{"compound": "GeSi2N4", "space_group": "Pm", "method": "HSE", "theoretical largest energy gap near the Fermi level [eV]": 5.165, "theoretical energy gap between occupied and unoccupied states [eV]": 5.165}
{"compound": "In4S5Se", "space_group": "C2", "system": "Cd substitutional on In (site 2 of 2), 1-in-16 replacement", "method": "HSE", "theoretical largest energy gap near the Fermi level [eV]": 0.834, "theoretical energy gap between occupied and unoccupied states [eV]": 0.362, "total spin magnetic moment of the cell [μB]": 1, "largest local spin magnetic moment μ_spin [μB]": 0.199}